{"formula": "parallel WS2 bilayer whose stacking order changes from AbA BcB to AbA CaC as one layer slides over the other", "case": "εxx = εyy = +1%, atomic planes listed from the bottom, A/B/C for anions and a/b/c for cations", "xc": "r2SCAN+rVV10", "remark": "not checked against measurements", "interlayer shear strength [MPa]": 441, "2D elastic tensor component C11 of one layer [N/m]": 148.1, "2D elastic tensor component C12 of one layer [N/m]": 33.2}
{"formula": "O vacancy–N complex near the amorphous Al2O3/bixbyite In2O3(001) interface", "case": "in the amorphous Al2O3, 1.9 Å away from interface 1", "xc": "r2SCAN", "remark": "one site in one model; the glass itself may hold the carrier; the same calculation in HSE06 missed its lab check", "thermodynamic charge transition level ε(+3/+2) above the valence-band maximum of bixbyite In2O3 [eV]": 0.31, "thermodynamic charge transition level ε(+2/+1) above the valence-band maximum of bixbyite In2O3 [eV]": 1.00, "thermodynamic charge transition level ε(+1/0) above the valence-band maximum of bixbyite In2O3 [eV]": 1.23}
{"formula": "Pca2₁ ZrO2 with 12.5% Sc on cation sites and 6.25% F on anion sites", "case": "zero external stress, random alloy modelled by one Zr28Sc4O60F4 SQS", "xc": "r2SCAN", "remark": "not checked against measurements", "average ion-clamped dielectric constant ε∞": 4.84}
{"formula": "bixbyite In2O3", "case": "hafnium replacing indium (Hf_In), charge +1, on the In site with 6 O at 2.13 to 2.23 Å, atom: O with 1 Hf at 2.08 Å and 3 In at 2.19 to 2.30 Å, 2.1 Å from the defect", "xc": "r2SCAN", "net Bader charge on O in the ground state [e]": -1.31, "defect-induced change in the Bader charge on oxygen [e]": -0.02}
{"formula": "bare Pnma-NiSi(010) (shortest cell edge along b)", "case": "Cl atom (bonded to Al, and to Si of the surface) of intact adsorbed AlCl3, adsorbed at a surface density of 0.89 × 10¹⁴ per cm²", "xc": "r2SCAN+rVV10", "remark": "the thin slab distorts; the surface is metastable, as it has a lower form", "r(Cl-Al) [Å]": 2.31, "adsorbate–surface Cl–Si bond length [Å]": 2.29, "vertical position with respect to the top non-H surface atom prior to adsorption [Å]": 2.0}
{"formula": "amorphous In-Zn oxide (In:Zn = 2:1)", "case": "O atom (bonded to 4 In; 2.60 Å from the defect) at an O vacancy holding one H (charge +1; as H on metal; the missing O was bonded to 3 In and 1 Zn; nearest metals Zn at 2.2 Å, In at 2.2 Å, In at 2.3 Å, In at 2.3 Å and Zn at 3.4 Å)", "xc": "r2SCAN", "remark": "such values missed their lab check; a learned potential made the glass", "nuclear quadrupole coupling constant C_Q of ¹⁷O [MHz]": 3.41, "EFG asymmetry parameter η": 0.52}
{"formula": "reaction cod* → cyclo[CCH2CH2CHCHCH2CH2CH]* + H* on Ru(0001)", "case": "cod: 1,5-cyclooctadiene", "xc": "rev-vdW-DF2", "breaking C-H bond distance at the TS [Å]": 1.54, "magnitude of the TS imaginary frequency with the slab atoms held fixed [1/cm]": 784, "q_Bader(ads) at the TS [e]": -0.64, "ΔE_ZPE‡ for the forward reaction [eV]": -0.12}
{"formula": "amorphous InGaZnO4", "case": "Zn atom (bonded to 4 O; to 5 O without the defect; 2.44 Å from the defect) at an O vacancy holding one H (charge +1; as H on metal; the missing O was bonded to 3 In and 1 Zn; nearest metals In at 2.1 Å, In at 2.3 Å, In at 2.4 Å, Zn at 2.4 Å and Zn at 3.0 Å)", "xc": "HSE06 on r2SCAN geometries", "remark": "such values missed their lab check; a learned potential made the glass", "C_Q (e²qQ/h) of ⁶⁷Zn [MHz]": 22.7}
{"formula": "zero-bias junction of w-AlN(0001) with Nb-terminated NbN(111) on both sides", "case": "tFE = 8 cation layers, B1-NbN strained to the FE lattice, abrupt monodomain model, layer 1 at the interface P points away from", "xc": "r2SCAN+rVV10", "remark": "not checked against measurements; an electrode reconstructed", "N(EF) in cation plane 7 [per eV per cation]": 0.0043, "N(EF) in cation plane 8 [per eV per cation]": 0.0097}
{"formula": "lone Cu adatom on an Ti-doped Cu(111) surface (1/4 of top-layer sites substituted)", "xc": "PBEsol", "remark": "the same calculation in r2SCAN+rVV10 missed its lab check on metal adatoms; the added element's arrangement is assumed", "adatom adsorption energy E_ads (gas-phase atom as zero, negative if bound) [eV]": -3.297}
{"formula": "B_Se defect in a free-standing InSe monolayer", "xc": "dielectric-dependent range-separated hybrid r2SCAN", "thermodynamically stable charge state with the Fermi level at mid-gap [e]": 0.00, "most positive stable charge state [e]": 1, "lower end of the range of stable charges [e]": -1}
{"formula": "fragmentation of adsorbed CH2NH2 into CH2 and NH2 adspecies on Al-terminated RuAl(100)", "xc": "RPBE//rev-vdW-DF2", "remark": "not checked against measurements", "reaction energy with each species adsorbed separately [eV]": -0.19}